Pb3S2BrCl (space group Cm) | LDA | effective mass of electrons 0.30 mₑ
Sc4Se5S (space group Pm) | r2SCAN (remark: doubtful) | effective mass of electrons 0.86 mₑ
Cs2HgClBr3 (space group Immm) | LDA | effective mass of electrons 0.53 mₑ
cesium sodium antimonide CsNa2Sb (space group Fm-3m) | r2SCAN | effective mass of electrons 0.30 mₑ
InZnRhO4 (space group Imma) | r2SCAN | effective mass of electrons 0.51 mₑ
TlNaTeBr4Cl2 (space group C2) | PBEsol (remark: doubtful) | effective mass of electrons 0.85 mₑ
sodium silver platinum chloride NaAgPtCl6 (space group P312) | r²SCAN+rVV10 (remark: doubtful) | effective mass of electrons 1.61 mₑ
barium silver bromide BaAg2Br8 (space group I422) | r2SCAN (remark: doubtful: it relaxed to a cell whose proportions differ from the given one's by over 8%) | effective mass of electrons 0.68 mₑ
scandium molybdenum nitride ScMoN3 (space group Pmc21) | LDA | effective mass of electrons 0.87 mₑ
TiSiC2 (space group R3m) | GLLB-SC (remark: doubtful) | effective mass of electrons 0.93 mₑ
SnPbCdO2Cl2 (space group Cm) | rVV10 | effective mass of electrons 0.49 mₑ
zirconium tin nitride ZrSn5N8 (space group R-3m) | AM05 | effective mass of electrons 0.13 mₑ